NaLiMgTe2 (I-4m2) by GGA-PBEsol -> E_form -0.86 eV/atom